Calculated properties

[r2SCAN meta-GGA] La3LuO6 [No. 8]: volume = 15.6 Å³ per atom
[HSE06 hybrid DFT] InGaSeTe [No. 156], two-dimensional crystal, 2 ML (remark: doubtful): ionization potential = 5.75 eV
[r2SCAN meta-GGA] Li3Ag2 [P4/mmm], (110) surface, 4.5 Å film (remark: doubtful): density of states within about 0.2 eV of the Fermi level = 0.292 states/eV per atom
[DFT (PBEsol)] (101) ordered Sr0.5Ca0.5F2 surface [No. 123], film thickness 12.9 Å: ionization potential = 7.78 eV
[DFT (PBEsol)] GeSn5N8 [F-43m], neutral N vacancy (next to 1 Ge and 3 Sn), 28-atom cell, from the pure elements: formation energy = 1.35 eV
[DFT (PBEsol)] SnGe2C3 [No. 156]: computed band gap = 1.16 eV
[WC] Mo4S6TeSe, two-dimensional crystal (remark: doubtful): ionization potential = 5.68 eV
[SevenNet-0 (machine-learned potential)] (0001) SnO2 surface [No. 152], film thickness 10.6 Å: surface energy = 0.50 J/m²